DFT results

## gas-phase reaction NF2Cl → NF2 + Cl
PBE0-D3(BJ) results
d(N-Cl) to the leaving ligand in the reactant: 1.753 angstrom
total bond order to the leaving ligand (Wiberg-Mayer analysis): 1.00
relaxed force constant of the cleaved bond, before cleavage: 230 N/m
Q_Bader(L), L = leaving ligand, reactant geometry: 0.09 e
electronic dissociation energy with fragments kept at their geometries in the reactant: 152 kJ mol⁻¹